We ran rev-vdW-DF2 on SbF5 [C2/c] and found that its mean atomic volume is 14.8 Å³/atom.
We ran r²SCAN+rVV10 on GaMgAgTe3 [Cm] and found that its mean atomic volume is 31.3 Å³/atom.
We ran r²SCAN+rVV10 on a neutral Se vacancy in Hg2CdSe3 [Cc] (Se-rich) and found that its E_f is 1.70 eV.
When AgTaP4O13 [P212121] is calculated with r2SCAN, the density ρ is 4.01 g/cc, the signed distance to the hull of all other phases (positive above) is -5 meV/atom and the crystal binding energy relative to isolated atoms is 5.52 eV per atom.